r²SCAN run on CaSnO3 (calcium stannate) in C2/m, #12 finished: calculated band gap E_g = 3.0 eV; vs experiment: CaSnO3 (orthorhombic perovskite): band gap 4.4 eV
r²SCAN run on AgCu2Br4 in I-4, #82, on the lattice of AgCu2I4 (remark: without LO-TO splitting) finished: maximum zone-center phonon frequency (no LO-TO splitting) = 160 1/cm
HSE06 run on BaAl2ZrO6 in P-3m1, on the lattice of PbAl2ZrO6 finished: calculated band gap E_g = 3.5 eV
GGA-PBEsol run on NaCuSe in Cmcm, #63 finished: wavenumber of the lowest-lying optical phonon at the Brillouin zone centre (negative if imaginary) = 33.08 1/cm, relative permittivity ε_r (electronic contribution, averaged over directions) = 6.541, mean long-wavelength refractive index = 2.558
GGA-PBEsol run on SrMgZnGa2 in I-4m2, #119 finished: cell volume per atom = 21 Å^3/atom
GGA-PBEsol run on NiAs-type NbS in P63/mmc, -1% uniaxial strain along [1-100] finished: density of states N(E) averaged over approximately E_F ± 0.2 eV = 0.650 states/eV per atom, Fermi velocity averaged over the Fermi surface = 5.241 10⁵ m/s, strain energy = 0.756 meV per atom, σ_uniaxial (tensile > 0) = -1.750 GPa
HSE06 run on BaAg2TiF8 in P2/m, #10 finished: calculated lowest direct band-gap energy E_dir = 3.811 eV
r²SCAN run on Mg2Ni4AsP3 in Amm2, #38, +3.6% shear strain between [100] and [001] finished: mean nearest-neighbor separation = 2.354 angstrom, shortest center-to-vertex distance in the As coordination polyhedron = 2.319 angstrom, longest As–X distance (X = first-shell neighbor) = 2.368 angstrom
LDA run on Zr2Ti3VC6 in P4/mmm finished: calculated band gap E_g = 0.0 eV
GGA-PBEsol run on wurtzite gallium arsenide, +1.5% biaxial strain in the (11-20) plane finished: strain energy = 4.706 meV per atom, mean in-plane stress σ_∥ (positive = tensile) = 2.178 GPa
r²SCAN run on scheelite-type strontium molybdate in I41/a, #88, +0.75% biaxial strain in the (001) plane finished: (001) out-of-plane strain = -0.632 %
LDA run on NbW3 in P4/mmm, #123 finished: calculated band gap E_g = 0.0 eV
vdW-DF-cx run on Hf2CN4 in P-3m1, -2% uniaxial strain along [0001] finished: strain energy = 4.296 meV per atom, σ_uniaxial (tensile > 0) = -5.542 GPa
r²SCAN run on Al2B4AsP3Sb2 in Cm finished: calculated band gap E_g = 0.7 eV
HSE06 run on MgGa2SiO6 in R3 finished: calculated band gap E_g = 5.6 eV
LDA run on SrCuSn in P63/mmc, #194, on the lattice of SrCuGe finished: density of states N(E) averaged over approximately E_F ± 0.2 eV = 0.663 states/eV per atom
r2SCAN+SOC run on Ti6Nb2VZn3 in Cmmm, #65, -1.2% biaxial strain in the (001) plane finished: cell volume per atom = 16 Å^3/atom
MACE-MPA-0 (machine-learned potential) run on PdFeOTe in P4/nmm, #129 (remark: doubtful: this method may have relaxed the cell to another structure than the given one) finished: cell volume per atom = 17 Å^3/atom
GGA-PBEsol run on CaNbNO2 in P4mm, #99 finished: hole eff. mass (directional harmonic avg.) = 0.616 m_e, G_Hill = 45.72 GPa, E_VRH = 119.2 GPa, c11 = 251.2 GPa, c12 = 62.55 GPa
r²SCAN run on Co3Sn2Ge2 in Immm, #71 (remark: without LO-TO splitting) finished: maximum zone-center phonon frequency (no LO-TO splitting) = 253 1/cm
BEEF-vdW run on BaO2 in C2/m finished: calculated band gap E_g = 2.5 eV
DD-r2SCANH run on Na2ThAs2 in P-3m1 finished: calculated band gap E_g = 2.1 eV
GGA-PBEsol run on Cs2SrCd2S4 in C2/m, #12 finished: hole eff. mass (directional harmonic avg.) = 0.848 m_e, G_Hill = 15.32 GPa, E_VRH = 38.65 GPa, ν_VRH = 0.261, polycrystalline P-wave velocity = 3.265 km s⁻¹
GGA-PBEsol run on fluorite-type PtGa2 in Fm-3m, #225, -1% uniaxial strain along [001] (remark: without LO-TO splitting) finished: maximum zone-center phonon frequency (no LO-TO splitting) = 174 1/cm